Calculated properties

[sX-LDA] double perovskite Ba2ZnMoO6: calculated band gap = 3.5 eV